## hexagonal Na₃Sb (0001) surface [P6₃/mmc, hexagonal], 14.2 Å film
DFT-PBEsol results
surface energy per unit area: 0.28 J/m^2

## α-Cr (111) surface, 8.9 Å film
DFT-PBEsol results
surface energy per unit area: 3.83 J/m^2
experiment: Cr (Im-3m): mean surface energy 2.3 J/m² (at the melting point)

## trigonal Pb₃SSeTe (11-20) surface [P3m1, trigonal], 8.9 Å film
PET-MAD-S 1.6 (machine-learned potential) results
surface energy per unit area: 0.26 J/m^2

## trigonal Ga₂AlPAs₂ (11-20) surface [P3m1, trigonal], 4.0 Å film
DFT-PBEsol results
surface energy per unit area: 0.63 J/m^2

## orthorhombic Ga₂PAs (100) surface [Pmn2₁, orthorhombic], 3.9 Å film
DFT-PBE results
surface energy per unit area: 0.50 J/m^2

## monoclinic In₃GaTe₂Se₂ (100) surface [C2, monoclinic], 12.2 Å film
DFT-PBEsol results
surface energy per unit area: 0.17 J/m^2

## orthorhombic MgSiN₂ (010) surface [Pna2₁, orthorhombic], 9.7 Å film
PET-OMat-S+D3(BJ) (machine-learned potential) results
surface energy per unit area: 2.44 J/m^2

## wurtzite AlP [P63mc], (10-10) surface, 6.7 Å film
DFT-PBEsol results
surface energy per unit area: 0.86 J/m^2

## orthorhombic KLaC₂O₆ (100) surface [Pmn2₁, orthorhombic], 5.1 Å film
SevenNet-0 (machine-learned potential) results
surface energy per unit area: 0.58 J/m^2

## C2Si [P3m1], (11-20) surface, 8.8 Å film
DFT (LDA) results
remark: doubtful: it includes the strain energy of another functional's geometry
surface energy per unit area: 2.49 J/m^2

## orthorhombic WMo₂Si₆ (001) surface [C222, orthorhombic], 19.7 Å film
DFT-PBE results
remark: doubtful: it includes the strain energy of another functional's geometry
surface energy per unit area: 1.93 J/m^2

## α-GeTe (11-20) surface, 16.6 Å film
PET-OMAD-S (machine-learned potential) results
surface energy per unit area: 0.36 J/m^2

## B20 CoSi (001) surface, 4.4 Å film
DFT-PBEsol results
surface energy per unit area: 2.21 J/m^2

## trigonal InAl₂AsSb₂ (11-20) surface [P3m1, trigonal], 8.7 Å film
WC results
remark: doubtful: it includes the strain energy of another functional's geometry
surface energy per unit area: 0.50 J/m^2

## orthorhombic Si₃CGe₂ (100) surface [Imm2, orthorhombic], 5.4 Å film
PET-MAD-S 1.6 (machine-learned potential) results
surface energy per unit area: 1.23 J/m^2

## InGaP2 [R-3m], (11-20) surface, 7.6 Å film
PET-OMat-S (machine-learned potential) results
surface energy per unit area: 0.39 J/m^2

## orthorhombic TaMo₂ (100) surface [Fmmm, orthorhombic], 7.9 Å film
RPBE results
remark: doubtful: it includes the strain energy of another functional's geometry
surface energy per unit area: 3.13 J/m^2

## AlN (11-20) surface, 9.4 Å film
DFT-PBEsol results
remark: doubtful: it includes the strain energy of another functional's geometry
surface energy per unit area: 2.39 J/m^2

## orthorhombic Hf₂Nb₃ (010) surface [Fmmm, orthorhombic], 4.9 Å film
PET-MAD-S 1.6 (machine-learned potential) results
surface energy per unit area: 1.92 J/m^2

## C11b Hf₂Cu (100) surface, 7.8 Å film
PET-OMat-S (machine-learned potential) results
surface energy per unit area: 1.94 J/m^2

## TiNbP2 [Imm2], (100) surface, 6.6 Å film
DFT-PBEsol results
remark: doubtful: it includes the strain energy of another functional's geometry
surface energy per unit area: 2.62 J/m^2

## orthorhombic BiSeCl (010) surface [Pnma, orthorhombic], 4.2 Å film
DFT-PBE results
surface energy per unit area: 0.18 J/m^2

## orthorhombic HfMoSi (001) surface [Pnma, orthorhombic], 8.1 Å film
PET-OMAD-S (machine-learned potential) results
surface energy per unit area: 2.57 J/m^2

## monoclinic HfO₂ (001) surface [P2₁/c, monoclinic], 7.8 Å film
DFT-PBE results
remark: doubtful: it includes the strain energy of another functional's geometry
surface energy per unit area: 1.29 J/m^2

## TiN (001) surface, 6.3 Å film
WC results
remark: doubtful: it includes the strain energy of another functional's geometry
surface energy per unit area: 1.46 J/m^2

## Ta2TiC3 [P-3m1], (10-10) surface, 8.1 Å film
DFT-PBEsol results
surface energy per unit area: 4.13 J/m^2

## alpha-cristobalite SiO2 [P41212], (001) surface, 8.8 Å film
MACE-MPA-0 (machine-learned potential) results
surface energy per unit area: 1.90 J/m^2
experiment: SiO2 (amorphous): mean surface energy 0.26 J/m² (296 K, total surface energy (enthalpy), heat of solution)

## L12 PtNi₃ (111) surface, 4.2 Å film
DFT-PBEsol results
remark: doubtful: it includes the strain energy of another functional's geometry
surface energy per unit area: 2.15 J/m^2

## SnCO4 [I-4], (100) surface, 7.3 Å film
MACE-MPA-0 (machine-learned potential) results
surface energy per unit area: 0.42 J/m^2

## orthorhombic Ta₂O₅ (010) surface [Cmmm, orthorhombic], 19.7 Å film
DFT-PBE results
surface energy per unit area: 0.59 J/m^2

## rhombohedral TiTaCN (11-20) surface [R3m, rhombohedral], 7.7 Å film
DFT-PBEsol results
surface energy per unit area: 3.32 J/m^2

## trigonal PtCuSn₂ (10-10) surface [P-3m1, trigonal], 7.0 Å film
DFT (LDA) results
surface energy per unit area: 1.13 J/m^2